DFT results

* pristine W(110), MoOF4 adsorbed on a full inhibitor layer of (dimethylamino)trimethylsilane (bound by SiMe3(NMe2) → SiC5H14N* + ½ H2; 2.0 per nm²), less one molecule per cell,, slab cell with a surface area of 1.48 nm²: r²SCAN+rVV10 d_min(O_molecule–W_surface) 1.98 Å, d_min(Mo_molecule–W_surface) 2.65 Å, height of the precursor's Mo relative to the undisturbed layer's topmost non-H atom -2.8 Å, net molecular charge in the adsorbed state (Bader partitioning) -2.01 e